Calculated properties

Solute Au atoms in HfN (Fm$\bar{3}$m, #225) (rich limits from the elemental reference phases or the onset of spontaneous vacancy formation, neglecting secondary compound phases) was studied in PBEsol on r2SCAN geometries (remark: the same calculation in r2SCAN missed its lab check), where its equilibrium activation energy for diffusion by the Hf vacancy mechanism, relative to its most stable site (Hf-rich limit) equals 6.46 eV, its Hf-rich equilibrium activation enthalpy of diffusion via V_N, with its most stable site as the zero of energy equals 3.37 eV, its N-rich equilibrium activation enthalpy of diffusion via V_Hf, with its most stable site as the zero of energy equals 3.23 eV and its equilibrium activation energy for diffusion by the N vacancy mechanism, relative to its most stable site (N-rich limit) equals 7.72 eV.